First-principles data

r2SCAN ΔSCF on r2SCAN+rVV10 geometries run on bare Rh(111), O atom (in C4CrO4; bonded to C, and to Rh of the surface; one of 2 alike) of reacted Cr(CO)6 (split into C4CrO4 (on Rh) and 2 × CO (on Rh)), coverage 1.01 per nm² (remark: not checked against measurements; other products may be lower) finished: core-level O 1s binding-energy shift (relative to O bonded to C in gaseous Cr(CO)6, after adding the adsorbate-free surface's work function) = -3.77 eV, initial-state part of the O 1s shift (relative to O bonded to C in gaseous Cr(CO)6, after adding the adsorbate-free surface's work function) = -0.66 eV, final-state (screening) part of the O 1s shift (relative to O bonded to C in gaseous Cr(CO)6, after adding the adsorbate-free surface's work function) = -3.11 eV
r2SCAN molecular dynamics run on α-cristobalite SiO2(101) with 4.9 single silanols per nm², after adding 2.5 HCl per nm², one impact of a neutral 25 eV Ar atom, incident along the normal, on a line that passes 1.64 Å from O 0.3 Å below the top and 1.97 Å from H at the top, slab at 0 K, depths below the host's highest atom, negative above it (remark: the total energy wasn't well conserved; one trajectory, not a mean) finished: kinetic energy of the slab (at 37 fs) = 1.44 eV, kinetic energy of the slab (at 43.5 fs) = 2.73 eV, kinetic energy of the slab (at 54.8 fs) = 7.66 eV, kinetic energy of the slab (at 90.8 fs) = 8.01 eV, kinetic energy of the slab (at 165.8 fs) = 8.82 eV, kinetic energy of the slab (at 285.8 fs) = 7.31 eV
optB88-vdW//rev-vdW-DF2 run on AlI_ads + H_ads → Al_ads + HI_ads on aluminum-terminated NiAl(100) (remark: this method puts whole depositions too far uphill) finished: reaction energy (each species adsorbed separately) = 2.04 eV
DFT-r2SCAN run on ordered Hf0.5Zr0.5O2 (Pc, monoclinic), substitutional C on the O site (CO), O site, CN = 2 Hf + 2 Zr, ⟨d⟩ = 2.19 Å, M = 1 μB (q = -1) and 0 μB (q = -2) (remark: one charge is never the lowest (negative U); the host also self-traps holes; from an extrapolated curve; such barriers missed their lab check, and real ones can be far lower) finished: classical capture barrier from the configuration-coordinate curves (hole capture at charge -2) = 0.49 eV
r2SCAN+rVV10 on rev-vdW-DF2 geometries run on (111) face of Ge with one Ge–H bond per top-layer atom, ordered monolayer of the alkene C14H28 (Ge-H* + R-CH=CH2 → Ge-CH2CH2R*, R = dodecyl), areal density 4.81 nm⁻², 2-molecule supercell (remark: not checked against measurements) finished: reaction energy per molecule (from the uncoated surface and the gas, negative if favourable) = -2.44 eV
ωB97M-V/SMD//B3LYP-D4 run on Si-N hydrolysis in Si(OSiH3)(NH2)2-NHSiH3 (SiON cluster model, aqueous, NH3-assisted), associative pathway, 3 additional explicit waters, etchant concentration 1 mol/L (remark: this method missed its lab check) finished: electronic energy of the third intermediate relative to the separated reactants (adduct) = -82.4 kJ/mol, electronic energy of the fourth transition state relative to the separated reactants (H transfer) = -27.8 kJ/mol, electronic energy of the fourth intermediate relative to the separated reactants (adduct) = -31.0 kJ/mol, electronic energy of the fifth transition state relative to the separated reactants (H transfer) = -29.7 kJ/mol, electronic energy of the fifth intermediate relative to the separated reactants (adduct) = -46.3 kJ/mol, electronic energy of the sixth transition state relative to the separated reactants (Si-N breaks) = -39.7 kJ/mol
r2SCAN+rVV10 run on ScF3(100) at its fivefold site, ligand transfer F* + SiCl2(CH3)2 → Cl* + SiFCl(CH3)2, which hands Cl to a top Sc atom (originally bonded to 5 F), 1.62 nm² cell (remark: not checked against measurements) finished: energy of the most strongly bound state found (relative to the separated reactants) = -1.58 eV, reaction energy (from the most strongly bound state found to the separated products) = 1.15 eV
HSE06//r2SCAN+rVV10 run on amorphous HfO2 with 10.0 HCl nm⁻² adsorbed on the clean surface, reaction HCl(g) → HCl(surface, split or whole), periodic surface cell, 1.20 nm² in area (remark: not checked against measurements; a rebuilt layer, which a real surface needn't reach; one patch of a glass that a learned potential made) finished: mean reaction energy (from 7.5 per nm² up to this coverage) = -0.52 eV